DFT results

[PET-OMat-S (machine-learned potential)] Y3AlO6 in R-3, neutral Al on the Y site, 40-atom supercell, elemental reference states: formation enthalpy = 2.86 eV
[hybrid DFT (HSE06)] LaV6Sn6 in P6/mmm, (10-11) surface plane, slab thickness = 12.7 Å: theoretical VBM–CBM gap = 0.00 eV
[DFT (PBEsol)] Zn6S5Se in P31m, (10-10) surface, 5.7 Å film: E_vac − E_VBM = 6.13 eV
[DFT (PBEsol)] Hf3MoRu2 in P4/mmm (remark: without LO-TO splitting): highest-frequency Γ mode without LO–TO splitting = 220 cm^-1